one N2 molecule on free-standing nanoporous graphene (a C10 unit of two fused rings removed, 8 edge atoms each passivated by one H), at its physisorption site / r²SCAN+rVV10 / N-N bond length in the molecule 1.099 Å / maximum displacement d_max of any atom in the sheet 0.11 Å / total spin magnetic moment 0.00 μB